Simulation summary

With hybrid DFT (HSE06), we obtain for Ti4Ru2NiAl9 (P4mm) an average volume per atom of 14.7 Å3/atom.